{"formula": "third activated complex of the reaction in which an aqueous OH⁻ ion breaks the silicon–oxygen bond of the SiO₂ model compound SiF₃-OSi(OH)₂F", "case": "3 further explicit waters, etchant at 1 mol/L, associative path; at this point: Si-O forms", "xc": "ωB97M-V/SMD//B3LYP-D4", "Wiberg bond order between the central Si and the leaving O": 0.59, "intrinsic atomic orbital (IAO) charge on the Si center [e]": 1.98, "IAO partial charge of the leaving oxygen atom [e]": -1.04, "Wiberg bond index of the forming Si–O bond": 0.13}
{"formula": "second transition state for Si–O bond cleavage in Si(OSiH₃)₃-OH (SiO₂ cluster model) by NH₃ in aqueous solution", "case": "3 further explicit waters, etchant at 1 mol/L, associative path; at this point: Si-O forms", "xc": "ωB97M-V/SMD//B3LYP-D4", "Wiberg bond order between the central Si and the leaving O": 0.63, "intrinsic atomic orbital (IAO) charge on the Si center [e]": 1.82, "IAO partial charge of the leaving oxygen atom [e]": -0.88, "Wiberg bond index of the forming Si–O bond": 0.16}
{"formula": "the third transition state in the aqueous cleavage of the Si-O bond of Si(NH2)(OH)2-OSiH3 (a cluster model of silicon oxynitride) by water (helped by H3PO4)", "case": "3 further explicit waters, etchant at 1 mol/L, associative path; at this point: H transfer", "xc": "ωB97M-V/SMD//B3LYP-D4", "Wiberg bond order between the central Si and the leaving O": 0.44, "intrinsic atomic orbital (IAO) charge on the Si center [e]": 1.85, "IAO partial charge of the leaving oxygen atom [e]": -0.89}
{"formula": "first transition state in the wet etching of SiO₂ by F⁻(aq), modeled as Si-O bond breaking in the Si(OSiH₃)(OH)F-OSiH₃ cluster", "case": "3 further explicit waters, etchant at 1 mol/L, associative path; at this point: Si-F forms", "xc": "ωB97M-V/SMD//B3LYP-D4", "Wiberg bond order between the central Si and the leaving O": 0.72, "intrinsic atomic orbital (IAO) charge on the Si center [e]": 1.96, "IAO partial charge of the leaving oxygen atom [e]": -1.02, "Wiberg bond index of the forming Si–F bond": 0.15}
{"formula": "fourth intermediate in the aqueous cleavage of the Si-O bond of SiF3-OSiH3 (a cluster model of SiO2) by water (helped by F⁻)", "case": "3 further explicit waters, etchant at 1 mol/L, associative path; at this point: adduct", "xc": "ωB97M-V/SMD//B3LYP-D4", "Wiberg bond order between the central Si and the leaving O": 0.67, "intrinsic atomic orbital (IAO) charge on the Si center [e]": 2.00, "IAO partial charge of the leaving oxygen atom [e]": -1.02}
{"formula": "transition state 1 in the aqueous-phase Si–O scission of the SiO₂ model cluster Si(OH)₃-OSiH₃ by HF", "case": "3 further explicit waters, etchant at 1 mol/L, associative path; at this point: Si-F forms and 2 H transfers", "xc": "ωB97M-V/SMD//B3LYP-D4", "Wiberg bond order between the central Si and the leaving O": 0.63, "intrinsic atomic orbital (IAO) charge on the Si center [e]": 1.90, "IAO partial charge of the leaving oxygen atom [e]": -1.04, "Wiberg bond index of the forming Si–F bond": 0.27}
{"formula": "intermediate in the aqueous cleavage of the Si-O bond of Si(OH)2-O in the ring Si(OH)2O(SiH2O)4 (a cluster model of SiO2) by OH⁻", "case": "3 further explicit waters, etchant at 1 mol/L, associative path; at this point: adduct", "xc": "ωB97M-V/SMD//B3LYP-D4", "Wiberg bond order between the central Si and the leaving O": 0.50, "intrinsic atomic orbital (IAO) charge on the Si center [e]": 1.84, "IAO partial charge of the leaving oxygen atom [e]": -1.00}
{"formula": "second transition state in the aqueous cleavage of the Si-O bond of Si(CH3)(OH)2-OH (a cluster model of a low-k organosilicate) by H3PO4", "case": "3 further explicit waters, etchant at 1 mol/L, associative path; at this point: Si-O breaks", "xc": "ωB97M-V/SMD//B3LYP-D4", "Wiberg bond order between the central Si and the leaving O": 0.18, "intrinsic atomic orbital (IAO) charge on the Si center [e]": 1.81, "IAO partial charge of the leaving oxygen atom [e]": -0.76}
{"formula": "third transition state in the aqueous cleavage of the Si-O bond of Si(OH)2(O⁻)-OSiH3 (a cluster model of SiO2 in an alkali) by acid hydrolysis with H3O⁺", "case": "3 further explicit waters, etchant at 1 mol/L, associative path; at this point: Si-O breaks and H transfer", "xc": "ωB97M-V/SMD//B3LYP-D4", "Wiberg bond order between the central Si and the leaving O": 0.41, "intrinsic atomic orbital (IAO) charge on the Si center [e]": 1.87, "IAO partial charge of the leaving oxygen atom [e]": -0.92}
{"formula": "the first transition state in the aqueous cleavage of the Si-O bond of Si(OH)-O at a corner of the prism Si6O9, on the edge between its two triangles, whose other corners bear H (a cluster model of SiO2) by F⁻", "case": "3 further explicit waters, etchant at 1 mol/L, associative path; at this point: Si-F forms", "xc": "ωB97M-V/SMD//B3LYP-D4", "Wiberg bond order between the central Si and the leaving O": 0.68, "intrinsic atomic orbital (IAO) charge on the Si center [e]": 1.91, "IAO partial charge of the leaving oxygen atom [e]": -1.00, "Wiberg bond index of the forming Si–F bond": 0.17}
{"formula": "second transition state in the aqueous cleavage of the Si-O bond of Si(OH)F2-OSiH3 (a cluster model of SiO2) by water (helped by H2PO4⁻)", "case": "3 further explicit waters, etchant at 1 mol/L, associative path; at this point: H transfer", "xc": "ωB97M-V/SMD//B3LYP-D4", "Wiberg bond order between the central Si and the leaving O": 0.65, "intrinsic atomic orbital (IAO) charge on the Si center [e]": 1.97, "IAO partial charge of the leaving oxygen atom [e]": -1.01}
{"formula": "first intermediate in the aqueous cleavage of the Si-O bond of SiF3-OSi(OH)3 (a cluster model of SiO2) by water (helped by H2PO4⁻)", "case": "3 further explicit waters, etchant at 1 mol/L, associative path; at this point: adduct", "xc": "ωB97M-V/SMD//B3LYP-D4", "Wiberg bond order between the central Si and the leaving O": 0.70, "intrinsic atomic orbital (IAO) charge on the Si center [e]": 2.04, "IAO partial charge of the leaving oxygen atom [e]": -1.03}
{"formula": "the second intermediate in the aqueous cleavage of the Si-O bond of Si(OSiH3)(OH)2-OSiH3 (a cluster model of SiO2) by HF with H3PO4", "case": "3 further explicit waters, etchant at 1 mol/L, its parts already together, associative path; at this point: adduct", "xc": "ωB97M-V/SMD//B3LYP-D4", "Wiberg bond order between the central Si and the leaving O": 0.39, "intrinsic atomic orbital (IAO) charge on the Si center [e]": 1.92, "IAO partial charge of the leaving oxygen atom [e]": -0.85, "Wiberg bond order of the new Si–F bond": 0.52}
{"formula": "third transition state in the aqueous cleavage of the Si-O bond of Si(OH)2F-OSi(OH)3 (a cluster model of SiO2) by H3PO4 with H3O⁺", "case": "3 further explicit waters, etchant at 1 mol/L, its parts already together, associative path; at this point: Si-O breaks", "xc": "ωB97M-V/SMD//B3LYP-D4", "Wiberg bond order between the central Si and the leaving O": 0.20, "intrinsic atomic orbital (IAO) charge on the Si center [e]": 1.97, "IAO partial charge of the leaving oxygen atom [e]": -0.87}
{"formula": "second TS of hydrolytic Si–O bond scission by H2O in aqueous Si(OH)₃-OSi(OH)F₂ (a molecular model of SiO₂)", "case": "3 further explicit waters, in pure water, associative path; at this point: Si-O breaks and H transfer", "xc": "ωB97M-V/SMD//B3LYP-D4", "Wiberg bond order between the central Si and the leaving O": 0.31, "intrinsic atomic orbital (IAO) charge on the Si center [e]": 1.89, "IAO partial charge of the leaving oxygen atom [e]": -0.94}
{"formula": "TS1 for Si-O cleavage of Si(OH)₃-OSi(OH)₃ (SiO₂ cluster model) by H₃PO₄ + H₃O⁺ in aqueous solution", "case": "3 further explicit waters, etchant at 1 mol/L, its parts already together, associative path; at this point: Si-O forms and H transfer", "xc": "ωB97M-V/SMD//B3LYP-D4", "Wiberg bond order between the central Si and the leaving O": 0.68, "intrinsic atomic orbital (IAO) charge on the Si center [e]": 1.91, "IAO partial charge of the leaving oxygen atom [e]": -1.01, "Wiberg bond index of the forming Si–O bond": 0.24}
{"formula": "fourth intermediate in the aqueous cleavage of the Si-O bond of SiF3-OSi(OH)3 (a cluster model of SiO2) by NH3", "case": "3 further explicit waters, etchant at 1 mol/L, associative path; at this point: adduct", "xc": "ωB97M-V/SMD//B3LYP-D4", "Wiberg bond order between the central Si and the leaving O": 0.35, "intrinsic atomic orbital (IAO) charge on the Si center [e]": 1.95, "IAO partial charge of the leaving oxygen atom [e]": -0.86, "Wiberg bond order of the new Si–N bond": 0.46}
{"formula": "third intermediate in the aqueous cleavage of the Si-O bond of SiH2(OH)-OSiH3 (a cluster model of hydrogen silsesquioxane) by HF with H3O⁺", "case": "3 further explicit waters, etchant at 1 mol/L, its parts already together, associative path; at this point: adduct", "xc": "ωB97M-V/SMD//B3LYP-D4", "Wiberg bond order between the central Si and the leaving O": 0.29, "intrinsic atomic orbital (IAO) charge on the Si center [e]": 1.43, "IAO partial charge of the leaving oxygen atom [e]": -0.85, "Wiberg bond order of the new Si–F bond": 0.53}
{"formula": "the first intermediate in the aqueous cleavage of the Si-O bond of Si(OSiH3)2F-OSiH3 (a cluster model of SiO2) by NH3", "case": "3 further explicit waters, etchant at 1 mol/L, associative path; at this point: adduct", "xc": "ωB97M-V/SMD//B3LYP-D4", "Wiberg bond order between the central Si and the leaving O": 0.70, "intrinsic atomic orbital (IAO) charge on the Si center [e]": 1.89, "IAO partial charge of the leaving oxygen atom [e]": -1.02, "Wiberg bond order of the new Si–N bond": 0.46}
{"formula": "transition state 1 in the aqueous-phase Si–O scission of the SiO₂ model cluster Si(OSiH₃)F₂-OSiH₃ by H₂SO₄", "case": "3 further explicit waters, etchant at 1 mol/L, its parts already together, associative path; at this point: Si-O forms", "xc": "ωB97M-V/SMD//B3LYP-D4", "Wiberg bond order between the central Si and the leaving O": 0.72, "intrinsic atomic orbital (IAO) charge on the Si center [e]": 2.00, "IAO partial charge of the leaving oxygen atom [e]": -1.01, "Wiberg bond index of the forming Si–O bond": 0.23}
{"formula": "second transition state in the aqueous cleavage of the Si-O bond of Si(OSiH3)2(SiH3)-OSiH3 (a cluster model of silicon's native oxide) by OH⁻", "case": "3 further explicit waters, etchant at 1 mol/L, associative path; at this point: Si-O breaks", "xc": "ωB97M-V/SMD//B3LYP-D4", "Wiberg bond order between the central Si and the leaving O": 0.20, "intrinsic atomic orbital (IAO) charge on the Si center [e]": 1.49, "IAO partial charge of the leaving oxygen atom [e]": -1.03}
{"formula": "third transition state in the aqueous cleavage of the Si-O bond of Si(OH)2F-OSiH3 (a cluster model of SiO2) by water (helped by H3PO4)", "case": "3 further explicit waters, etchant at 1 mol/L, associative path; at this point: H transfer", "xc": "ωB97M-V/SMD//B3LYP-D4", "Wiberg bond order between the central Si and the leaving O": 0.43, "intrinsic atomic orbital (IAO) charge on the Si center [e]": 1.92, "IAO partial charge of the leaving oxygen atom [e]": -0.92}
{"formula": "first intermediate in the cleavage of the Si–O bond of the SiO₂ cluster model Si(OSiH₃)F₂-OSiH₃ by H₂SO₄ in aqueous solution", "case": "3 further explicit waters, etchant at 1 mol/L, its parts already together, associative path; at this point: adduct", "xc": "ωB97M-V/SMD//B3LYP-D4", "Wiberg bond order between the central Si and the leaving O": 0.71, "intrinsic atomic orbital (IAO) charge on the Si center [e]": 1.96, "IAO partial charge of the leaving oxygen atom [e]": -1.02}
{"formula": "fourth transition state in the aqueous cleavage of the Si-O bond of Si(OH)F2-OSi(OH)3 (a cluster model of SiO2) by HF2⁻", "case": "3 further explicit waters, etchant at 1 mol/L, associative path; at this point: Si-O breaks", "xc": "ωB97M-V/SMD//B3LYP-D4", "Wiberg bond order between the central Si and the leaving O": 0.12, "intrinsic atomic orbital (IAO) charge on the Si center [e]": 2.02, "IAO partial charge of the leaving oxygen atom [e]": -0.90}
{"formula": "third intermediate in the aqueous cleavage of the Si-O bond of Si(OH)3-OAl(OH)2(H2O) (a cluster model of a silicate of Al) by water (helped by H3PO4)", "case": "3 further explicit waters, etchant at 1 mol/L, associative path; at this point: adduct", "xc": "ωB97M-V/SMD//B3LYP-D4", "Wiberg bond order between the central Si and the leaving O": 0.36, "intrinsic atomic orbital (IAO) charge on the Si center [e]": 1.88, "IAO partial charge of the leaving oxygen atom [e]": -0.87}
{"formula": "the second transition state in the aqueous cleavage of the Si-O bond of Si(OH)3-OSiH3 (a cluster model of SiO2) by water", "case": "3 further explicit waters, in pure water, associative path; at this point: 2 H transfers", "xc": "ωB97M-V/SMD//B3LYP-D4", "Wiberg bond order between the central Si and the leaving O": 0.56, "intrinsic atomic orbital (IAO) charge on the Si center [e]": 1.86, "IAO partial charge of the leaving oxygen atom [e]": -1.04}
{"formula": "second transition state in the aqueous cleavage of the Si-O bond of Si(OH)2F-OSiH3 (a cluster model of SiO2) by HO2⁻ (keeping its O-O bond)", "case": "3 further explicit waters, etchant at 1 mol/L, associative path; at this point: Si-O breaks", "xc": "ωB97M-V/SMD//B3LYP-D4", "Wiberg bond order between the central Si and the leaving O": 0.18, "intrinsic atomic orbital (IAO) charge on the Si center [e]": 1.93, "IAO partial charge of the leaving oxygen atom [e]": -1.02}
{"formula": "third transition state in the aqueous cleavage of the Si-O bond of SiF3-OGe(OH)3 (a cluster model of SiGe's oxide) by OH⁻", "case": "3 further explicit waters, etchant at 1 mol/L, associative path; at this point: 3 H transfers", "xc": "ωB97M-V/SMD//B3LYP-D4", "Wiberg bond order between the central Si and the leaving O": 0.47, "intrinsic atomic orbital (IAO) charge on the Si center [e]": 1.92, "IAO partial charge of the leaving oxygen atom [e]": -0.94}
{"formula": "the third intermediate in the aqueous cleavage of the Si-O bond of SiF3-OSi(OSiH3)3 (a cluster model of SiO2) by acid hydrolysis with H3O⁺", "case": "3 further explicit waters, etchant at 1 mol/L, associative path; at this point: adduct", "xc": "ωB97M-V/SMD//B3LYP-D4", "Wiberg bond order between the central Si and the leaving O": 0.43, "intrinsic atomic orbital (IAO) charge on the Si center [e]": 2.04, "IAO partial charge of the leaving oxygen atom [e]": -0.88}
{"formula": "first transition state in the aqueous cleavage of the Si-O bond of Si(OH)3-OSn(OH)3 (a cluster model of a silicate of Sn) by F⁻", "case": "3 further explicit waters, etchant at 1 mol/L, associative path; at this point: Si-F forms", "xc": "ωB97M-V/SMD//B3LYP-D4", "Wiberg bond order between the central Si and the leaving O": 0.78, "intrinsic atomic orbital (IAO) charge on the Si center [e]": 1.87, "IAO partial charge of the leaving oxygen atom [e]": -1.06, "Wiberg bond index of the forming Si–F bond": 0.30}
{"formula": "second transition state in the aqueous cleavage of the Si-O bond of Si(NHSiH3)2(OH)-OSiH3 (a cluster model of silicon oxynitride) by OH⁻", "case": "3 further explicit waters, etchant at 1 mol/L, associative path; at this point: Si-O breaks", "xc": "ωB97M-V/SMD//B3LYP-D4", "Wiberg bond order between the central Si and the leaving O": 0.15, "intrinsic atomic orbital (IAO) charge on the Si center [e]": 1.81, "IAO partial charge of the leaving oxygen atom [e]": -1.05}
{"formula": "first transition state in the aqueous cleavage of the Si-O bond of Si(CH3)(OH)2-OSiH3 (a cluster model of a low-k organosilicate) by OH⁻ with N(CH3)4⁺", "case": "3 further explicit waters, etchant at 1 mol/L, its parts already together, associative path; at this point: Si-O forms", "xc": "ωB97M-V/SMD//B3LYP-D4", "Wiberg bond order between the central Si and the leaving O": 0.62, "intrinsic atomic orbital (IAO) charge on the Si center [e]": 1.78, "IAO partial charge of the leaving oxygen atom [e]": -1.03, "Wiberg bond index of the forming Si–O bond": 0.23}